Ti4C3N (Pm-3m) | r²SCAN | volume: 9.9 Å³/atom
B20 CoSi | GGA-PBE | volume: 10.8 Å³/atom
Hf2Nb2TiC5 (I4mm), at 2 gigapascals | PET-OMat-S (machine-learned potential) | volume: 11.5 Å³/atom
ordered In0.75Ga0.25P (Pmm2) | PET-MAD-S 1.6 (machine-learned potential) | volume: 24.3 Å³/atom